Calculated properties

Calculations on Cu2Se (P42_12, No. 90) with r2SCAN yield a bulk modulus B of 26 GPa.

With HSE06, we obtain for Sm3InS6 (Pnnm, No. 58) (remark: 4f levels left out) a calculated smallest valence-to-conduction band separation at the same k-point of 1.62 eV and a bandgap calculated with spin–orbit coupling (SOC) of 1.58 eV.